Calculated properties

Ni5Si2 (space group Cccm), neutral Si vacancy, 28-atom cell, Si-rich / HSE06 (remark: doubtful: it includes the strain energy of another functional's geometry) / E_form: 3.6 eV
Ti8PdNi3 (space group P4/mmm), neutral Pd-on-Ti antisite (site 2 of 4), 48-atom cell, from the pure elements / r2SCAN (remark: doubtful) / E_form: 0.0 eV
NaNbS6 (space group Cc), V_Na⁰, vs. pure elements, 32 atoms/cell / PET-OMat-S (machine-learned potential) / E_form: 2.2 eV
Ti4Mo (space group P-1), neutral Ti-on-Mo antisite, 30-atom cell, Ti-rich / r2SCAN / E_form: 0.3 eV